The In_Pd[0] defect in PtPd4InGe (space group P4/mmm, No. 123) (28-atom cell, chemical potentials of the pure elements) was studied in r²SCAN+rVV10, where its formation energy E_f equals 0.18 eV.

Within r²SCAN+SOC, the V_Ba[0] defect in BaPd2Al5 (space group Immm, No. 71) (32-atom cell, chemical potentials of the pure elements) (remark: doubtful: it includes the strain energy of another functional's geometry) is found to have a formation energy E_f of 3.69 eV.

The V_As[0] defect (next to 3 Al and 1 In) in In4Al3P4As3 (space group P1, No. 1) (28-atom cell, chemical potentials of the pure elements) was studied in PBEsol, where its formation energy E_f equals 3.59 eV.

Within SCAN, a neutral Cd-on-Sn antisite in PbCdSnS3 (space group P3m1) (24-atom cell, from the pure elements) (remark: doubtful: it includes the strain energy of another functional's geometry) is found to have a formation energy E_f of -0.52 eV.

The Sc_Ga[0] defect in Sc3GaAl2N6 (space group P-3m1, No. 164) (48-atom cell, chemical potentials of the pure elements) was studied in LDA (remark: doubtful: it includes the strain energy of another functional's geometry), where its formation energy E_f equals -3.95 eV.

The V_C[0] defect (site 1 of 2) in Zr4AlC3 (space group P63/mmc, No. 194) (48-atom cell, chemical potentials of the pure elements) was studied in PBEsol, where its formation energy E_f equals 1.69 eV.

Within mBEEF, a neutral La vacancy in LaYCu2 (space group P4/mmm) (32-atom cell, from the pure elements) (remark: doubtful: it includes the strain energy of another functional's geometry) is found to have a formation energy E_f of 1.65 eV.

The V_Mg[0] defect (10-fold site) in Mg2RhIn3 (space group Pmma, No. 51) (24-atom cell, chemical potentials of the pure elements) was studied in r²SCAN+D3(BJ)-ATM (remark: doubtful: it includes the strain energy of another functional's geometry), where its formation energy E_f equals 1.32 eV.

Within r2SCAN, the V_Te[0] defect in ScAsTe (space group P4/nmm, No. 129) (24-atom cell, chemical potentials of the pure elements) is found to have a formation energy E_f of 1.41 eV.

The Ti_Pt[0] defect (next to 2 Pt, 8 Si and 4 W) in TiWPt2Si4 (space group P4/mmm, No. 123) (32-atom cell, chemical potentials of the pure elements) was studied in vdW-DF-cx (remark: doubtful: it includes the strain energy of another functional's geometry), where its formation energy E_f equals 0.87 eV.

The Rb_i[0] defect in RbMg4Sb3 (space group R-3m, No. 166) (32-atom cell, chemical potentials of the pure elements) was studied in HSE06 (remark: doubtful: it includes the strain energy of another functional's geometry), where its formation energy E_f equals 1.87 eV.

The V_In[0] defect (site 1 of 3) in Au4In5Sn3 (space group Fmm2, No. 42) (24-atom cell, chemical potentials of the pure elements) was studied in PBEsol, where its formation energy E_f equals 0.85 eV.